DFT results

Task: estimate the r2SCAN result for Ga interstitial in hydrogenated amorphous silicon carbonitride (a-SiCN:H, 39 at.% H) (Fermi energy at midgap) (remark: not checked against measurements; the glass is a bond-switching model).
Answer: preferred charge state 1 e

Task: estimate the HSE06 on r2SCAN geometries result for the 48 Ga atoms in non-crystalline In–Ga–Zn oxide with [In]:[Ga]:[Zn] = 1:4:1 (defect-free quenched configuration #2) (remark: such values missed their lab check; a learned potential made the glass).
Answer: average magnitude of the ⁷¹Ga quadrupole coupling constant C_Q over all Ga atoms 16.6 MHz, ⟨abs(C_Q)⟩ of ⁷¹Ga over the 28 sites with 4 Ga–O bonds each 17.8 MHz, ⟨abs(C_Q)⟩ of ⁷¹Ga over the 16 sites with 5 Ga–O bonds each 15.1 MHz and ⟨abs(C_Q)⟩ of ⁷¹Ga over the 4 sites with 6 Ga–O bonds each 13.5 MHz

Q: What does r2SCAN+rVV10 give for a C atom (bonded to 2 H, O and C) of gaseous ethanol (EtOH) (isolated molecule)?
A: The internuclear distance of the carbon-hydrogen bond is 1.10 Å, the internuclear distance of the carbon-oxygen bond is 1.43 Å and the interatomic distance between bonded C atoms is 1.51 Å.

Q: What does HSE06-D3(BJ)//r2SCAN+rVV10 give for the reaction O-H* + Zr(NMe2)4 → O-Zr(NMe2)3* + HNMe2 (first ligand exchange) on amorphous Ta2O5 with 4.7 OH per nm² (1.27 nm² cell) (remark: r2SCAN+rVV10 missed its lab check on barriers; a barrierless path may exist; a lower path may exist; one patch of a glass that a learned potential made; other bonds change too)?
A: The overall kinetic barrier for reaction and desorption (largest cumulative climb between any state and a later one) is 0.32 eV.

Task: estimate the PBEsol on HSE06 geometries result for the C-P pair (CSi–PSi) in β-silicon nitride (charge 0, spin 1/2, about C1 symmetry, nucleus: Si with 4 N at 1.75 to 1.78 Å, 2.99 Å from the atom with the most spin).
Answer: net spin within the atom's Voronoi cell 0.028 electrons

Task: estimate the rev-vdW-DF2 result for the reaction Ir(cyclo[CH2CHCHCHCHCH])(EtCp)* → Ir(EtCp)* + cyclo[CH2CHCHCHCHCH]* on Ir(211) (remark: this method puts whole depositions too far uphill).
Answer: reaction energy with each species adsorbed separately -0.75 eV

Task: estimate the r2SCAN result for an O atom (bonded to 1 In, 2 Ga and 1 Zn; to 1 In and 2 Ga without the defect; 2.51 Å from the defect) at interstitial H (charge -1; as H on metal; nearest metals Ga at 1.6 Å, Ga at 2.2 Å, In at 2.2 Å, Ga at 2.8 Å and Zn at 3.0 Å) in amorphous InGaZnO4 generated with a cooling rate of 270 K/ps (remark: such values missed their lab check; a learned potential made the glass; usually not the lowest form at this charge).
Answer: NQCC C_Q for ¹⁷O -2.36 MHz and quadrupolar asymmetry 0.48

Task: estimate the scalar-relativistic r2SCAN result for the C + Hg system (two neutral atoms in free space) (lowest-energy state found, μ > 0 for Hg(δ+) polarity).
Answer: dipole moment with the atoms 1.8 Å apart 2.56 D and dipole moment with the atoms 2 Å apart 2.58 D